Simulation summary

orthorhombic Nb₃MoCN₂ in #44 | r2SCAN+SOC | volume: 11.8 Å^3/atom
monoclinic BiN in #12 | DD-r2SCANH | calculated band gap E_g: 1.17 eV
KAgAlGaS4 in I-4 | DFT-PBEsol | formation energy from the elements: -0.78 eV atom⁻¹
monoclinic K₂Li₂Cd₂Se₃S in #5 | DFT-r2SCAN | effective mass of electrons: 0.23 m_0
rhombohedral NaOsF₆ in #166 | DFT-HSE06 (remark: without LO-TO splitting) | ω_max(Γ): 701 1/cm
hexagonal SrPt₂Au₃ in #191 | DFT-r2SCAN (remark: without LO-TO splitting) | ω_max(Γ): 190 1/cm
tetragonal Rh₅CuAl₄ in #123 | PET-OMat-S (machine-learned potential) (remark: without LO-TO splitting) | ω_max(Γ): 384 1/cm
HfVI6 in P-31m | DFT (LDA) (remark: not the ground state) | lowest optical-branch frequency at the BZ center (negative for an imaginary mode): 45.17 1/cm
ScSbO4 in Cmmm, -1.6% uniaxial strain along [010] | DFT-PBEsol | lowest optical-branch frequency at the BZ center (negative for an imaginary mode): 107.2 1/cm | Tr(κ_L)/3 at 300 K: 32.16 W/(m K) | κ_l,avg (300 K, no isotope scattering): 32.34 W/(m K)
tetragonal Zr₄W in #87 | PET-OMat-S (machine-learned potential) | second-order elastic constant C44: 19.59 GPa | Poisson's ratio (Hill): 0.375 | polycrystalline longitudinal sound velocity: 3.766 km/s | transverse elastic wave velocity in the polycrystal: 1.684 km/s | Debye temperature from elastic constants: 202.9 K
rhombohedral Cr₃N₂ in #166 | r2SCAN+rVV10 | volume: 8.7 Å^3/atom
InAl2P2Sb in P3m1, +2.4% biaxial strain in the (0001) plane | DFT-r2SCAN | volume: 25.7 Å^3/atom
GaAl3PAs3 in Amm2 | GFN1-xTB (tight binding) | volume: 22.0 Å^3/atom
Ga3AlN3As in P3m1 | r2SCAN-L | formation energy from the elements: -0.46 eV atom⁻¹
PbB2HfO6 in R-3 | DFT-PBEsol | lowest optical-branch frequency at the BZ center (negative for an imaginary mode): 72.21 1/cm | direction-averaged optical dielectric constant: 4.198 | orientationally averaged refractive index in the long-wavelength limit: 2.049 | birefringence (n_e − n_o): -0.110
monoclinic KHI₂ in #15 | DFT-r2SCAN | unit cell dimension a: 11.05 Å | cell parameter along the b axis: 6.059 Å | c lattice constant: 10.50 Å | ρ_calc: 3.085 g cm⁻³ | ⟨d_NN⟩: 2.226 Å | conventional-cell β: 115.8 °